Computed values

At the DFT-r2SCAN level, the bound P–vacancy pair, with the vacancy on the Ta site, in TaC in Fm$\bar{3}$m (nearest neighbors of P: 3 C) (remark: not checked against measurements; the small cell strains the interstitial, raising its energy) shows an interstitial P–vacancy binding energy without zero-point correction (positive = attractive) of 5.86 eV and an E$_b$ of interstitial P to the vacancy (with ZPE, E$_b$ > 0 for attraction) of 5.88 eV.

According to r2SCAN+rVV10 on rescaled r2SCAN geometries, the bound P–vacancy pair, with the vacancy on the O site, in RuO$_2$ in P4$_2$/mnm (P coordination: 3 O, host Ru off-site) (remark: not checked against measurements; run without spin, though r2SCAN would give the crystal moments) has an interstitial P–vacancy binding energy without zero-point correction (positive = attractive) of 2.17 eV and a trapping energy of interstitial phosphorus at the vacancy (positive if trapping is favourable, including r2SCAN zero-point energy) of 2.18 eV.

At the DFT-r2SCAN level, the bound P–vacancy pair, with the vacancy on the O site, in IrO$_2$ in P4$_2$/mnm (phosphorus with 3 Ir and 1 O in its coordination shell) (remark: not checked against measurements) shows an interstitial P–vacancy binding energy without zero-point correction (positive = attractive) of 2.57 eV and an E$_b$ of interstitial P to the vacancy (with ZPE, E$_b$ > 0 for attraction) of 2.60 eV.